the gas-phase dissociative ionization e⁻ + Si(OSiH3) → Si + SiH3O⁺ (rearranged) + 2 e⁻
functional: ωB97M-V//ωB97X-D3(BJ)
remark: not checked against measurements
thermochemical threshold energy at 0 K: 11.36 eV

electron-impact polar dissociation of SeF gas to F⁻ + Se⁺
functional: ωB97M-V//ωB97X-D3(BJ)
remark: not checked against measurements
thermochemical threshold energy at 0 K: 9.81 eV

gas-phase dissociative ionization e⁻ + Bi(OMe)2 → Bi(OMe)⁺ + OCH3 + 2 e⁻
functional: r²SCAN-D4//ωB97X-D3(BJ)
remark: not checked against measurements
thermochemical threshold energy at 0 K: 9.71 eV

TeBr⁺ formation from gas-phase TeOBr (e⁻ + TeOBr → TeBr⁺ + O + 2e⁻)
functional: PBE0-D3(BJ)//ωB97X-D3(BJ)
remark: not checked against measurements
thermochemical threshold energy at 0 K: 12.14 eV

Cl-loss channel forming MoCl2Br⁻ in DEA to gaseous MoCl3Br
functional: B2GP-PLYP-D3(BJ)//ωB97X-D3(BJ)
remark: not checked against measurements
thermochemical threshold energy at 0 K: 1.06 eV

formation of the P(NCO)2⁺/NCO⁻ ion pair in electron collisions with free P(NCO)3 molecules
functional: B2GP-PLYP-D3(BJ)//ωB97X-D3(BJ)
remark: not checked against measurements
thermochemical threshold energy at 0 K: 7.89 eV

gas-phase dissociative ionization e⁻ + ZnCl(iPr-amd) → Zn(iPr-amd)⁺ + Cl + 2 e⁻, iPr-amd: N,N'-diisopropylacetamidinato
functional: ωB97M-V//ωB97X-D3(BJ)
remark: not checked against measurements
thermochemical threshold energy at 0 K: 11.09 eV

gas-phase ion-pair formation e⁻ + SnH2(NMe2) → SnH2⁺ (as loosely held pieces) + NMe2⁻ + e⁻
functional: PBE0-D3(BJ)//ωB97X-D3(BJ)
remark: not checked against measurements
thermochemical threshold energy at 0 K: 8.95 eV

the gas-phase dissociative ionization e⁻ + AlHCl2 → AlCl2 + H⁺ + 2 e⁻
functional: B2GP-PLYP-D3(BJ)//ωB97X-D3(BJ)
remark: not checked against measurements
thermochemical threshold energy at 0 K: 17.05 eV

Ta⁻ production from gas-phase TaS by electron attachment with S atom loss
functional: B2GP-PLYP-D3(BJ)//ωB97X-D3(BJ)
remark: not checked against measurements; includes a large, rough spin-orbit shift; a ground state's spin is unsure; an atom's spin-orbit lowering may be too small
thermochemical threshold energy at 0 K: 5.77 eV

gas-phase dissociative ionization e⁻ + SiCl2(OMe2) → SiCl2⁺ + Me2O + 2 e⁻
functional: CCSD(T)//ωB97X-D3(BJ)
remark: not checked against measurements
thermochemical threshold energy at 0 K: 10.29 eV

dissociative electron ionisation of isolated C2F3Br (products: CFBr, CF2⁺, 2 e⁻), parent molecule: bromotrifluoroethylene
functional: PBE0-D3(BJ)//ωB97X-D3(BJ)
thermochemical threshold energy at 0 K: 15.01 eV

electron-attachment-induced cleavage of vapor-phase Ge2H4 into neutral GeH2GeH and the atomic hydrogen anion, parent molecule: digermene
functional: B2GP-PLYP-D3(BJ)//ωB97X-D3(BJ)
remark: not checked against measurements
thermochemical threshold energy at 0 K: 2.29 eV

gas-phase ion-pair formation e⁻ + SiH3(nBu) → SiH3⁻ + nBu⁺ (rearranged) + e⁻
functional: ωB97M-V//ωB97X-D3(BJ)
remark: not checked against measurements
thermochemical threshold energy at 0 K: 9.16 eV

gas-phase Ge(SH)3⁺ production via e⁻ + Ge(SH)4 → Ge(SH)3⁺ + SH + 2e⁻
functional: CCSD(T)//ωB97X-D3(BJ)
remark: not checked against measurements
thermochemical threshold energy at 0 K: 10.10 eV

gas-phase SiH2(OH)⁺ production via e⁻ + SiH2(OH)2 → SiH2(OH)⁺ + OH + 2e⁻
functional: B2GP-PLYP-D3(BJ)//ωB97X-D3(BJ)
remark: not checked against measurements
thermochemical threshold energy at 0 K: 12.79 eV

the gas-phase dissociative ionization e⁻ + Cu(acac)(C2H4) → Cu(acac)⁺ + C2H4 + 2 e⁻, acac: acetylacetonato
functional: r²SCAN-D4//ωB97X-D3(BJ)
remark: not checked against measurements; the double hybrid and the other functionals disagree
thermochemical threshold energy at 0 K: 9.27 eV

gas-phase dissociative ionization e⁻ + GaF3(NCMe) → GaF3 + MeCN⁺ + 2 e⁻, NCMe: acetonitrile
functional: B2GP-PLYP-D3(BJ)//ωB97X-D3(BJ)
remark: not checked against measurements
thermochemical threshold energy at 0 K: 13.28 eV

formation of the ZrH3⁺/SH⁻ ion pair in electron collisions with free ZrH3(SH) molecules
functional: PBE0-D3(BJ)//ωB97X-D3(BJ)
remark: not checked against measurements
thermochemical threshold energy at 0 K: 9.25 eV

gas-phase dissociative ionization e⁻ + Hdmae → (CH3)2NCHCH2OH + H⁺ + 2 e⁻, parent molecule: 2-dimethylaminoethanol
functional: r²SCAN-D4//ωB97X-D3(BJ)
thermochemical threshold energy at 0 K: 17.26 eV

formation of the IrF2(OH)⁺/F⁻ ion pair in electron collisions with free IrF3(OH) molecules
functional: CCSD(T)//ωB97X-D3(BJ)
remark: not checked against measurements
thermochemical threshold energy at 0 K: 10.16 eV

the gas-phase dissociative ionization e⁻ + ReI2 → ReI⁺ + I + 2 e⁻
functional: PBE0-D3(BJ)//ωB97X-D3(BJ)
remark: not checked against measurements
thermochemical threshold energy at 0 K: 10.91 eV

gas-phase dissociative electron attachment e⁻ + Ge(vinyl)4 → Ge(vinyl)3⁻ + C2H3
functional: PBE0-D3(BJ)//ωB97X-D3(BJ)
remark: not checked against measurements
thermochemical threshold energy at 0 K: 1.97 eV

gas-phase CoCl2⁺ production via e⁻ + CoCl2(PH3) → CoCl2⁺ + PH3 + 2e⁻
functional: r²SCAN-D4//ωB97X-D3(BJ)
remark: not checked against measurements
thermochemical threshold energy at 0 K: 10.75 eV